At the GGA-PBEsol level, the Pb_In defect in indium phosphide (defect charge of +1) shows a distance from Pb to P (the 4 nearest P) of 2.62 Å and a stretching force constant between Pb and P (the 4 nearest P) of 5.4 eV/Å².